When C14 ZrMn2 (P63/mmc) is calculated with PBE, the calculated band gap Eg is 0.0 eV.

We ran LAK on the (110) surface of RbNaF2 (P4/mmm) (13.2 Å film) and found that its ionization energy is 6.0 eV.

When a sheet of W2MoTeS3Se2 is calculated with revTPSS (remark: doubtful), the conduction band minimum below the vacuum level is 3.4 eV.

We ran RPBE on a (112̄0)-oriented surface of ordered Ta₀.₅Nb₀.₅C (P6̄m2, No. 187) (thickness t = 7.6 Å) and found that its work function φ is 3.3 eV.

When Na₆AsPS₈ (P4̄, No. 81) is calculated with PBE+D3, the volume is 21 Å³/atom.

When Ti₂GeO₆ (C2, No. 5) is calculated with PBEsol, the E_form is -2.6 eV atom⁻¹.

When a neutral gallium vacancy (VGa) in Ga₂NAs (P4̄m2, No. 115) (32-atom supercell, referenced to the pure elements) is calculated with PBE+D3 (remark: doubtful: it includes the strain energy of another functional's geometry), the defect formation energy is 1.2 eV.

We ran PBEsol on the (100) surface of TaVO4 (Cmmm) (9.8 Å film) and found that its mean density of states in a window of roughly ±0.2 eV centred on EF is 0.411 states/eV per atom and its spin polarisation of the electronic states near the Fermi level is 54.07 %.

We ran vdW-DF-cx on Zn₆Se₂STe₃ (P31m, No. 157) (remark: doubtful: it includes the strain energy of another functional's geometry) and found that its mixing enthalpy with respect to P3m1 Zn₂SeTe and P3m1 Zn₂STe is -1.556 meV atom⁻¹.

When PdPtHgTe₃ (C2/m, No. 12) is calculated with PET-OMat-S (machine-learned potential), the bulk elastic modulus is 50 GPa.

We ran PBE on a neutral O vacancy (6-fold site) in BaPbZr2O6 (Amm2) (30-atom cell, from the pure elements) (remark: doubtful: it includes the strain energy of another functional's geometry) and found that its defect formation energy is 6.1 eV.

We ran LDA on HZn2AsO5 (P-1) and found that its calculated band gap Eg is 2.4 eV.

We ran r2SCAN on a (0 1 0)-oriented surface of TiSiN₂O (Cc, No. 9) (thickness t = 11.6 Å) and found that its calculated min. direct gap is 2.210 eV.

When PbGe (F4̄3m, No. 216) is calculated with PBE, the volume is 33 Å³/atom.

When Al₅GaNP₂As₃ (Cm, No. 8) is calculated with r2SCAN, the E_form is -0.6 eV atom⁻¹.

We ran PBEsol on a neutral Zr vacancy in HfZrSe4 (I-4m2) (30-atom cell, from the pure elements) and found that its defect formation energy is 6.2 eV.